Computed values

With transition-state theory on r2SCAN+rVV10, we obtain for the reaction C4H9S* + H2 → BuSH + H* at a full inhibitor layer of butanethiol (bound by BuSH → C4H9S* + ½ H2; 6.1 per nm²) on clean (110) surface of tungsten (1.48 nm² surface unit cell, gas-phase pressure of 10 Pa) (remark: this method missed its lab check on layers' densities and losses; a higher saddle may lie on the way; a lower path may exist) a log10 of the reverse rate constant in s⁻¹ (250 °C) of 11.7 and a log10 of the reaction probability per collision (250 °C) of -17.5.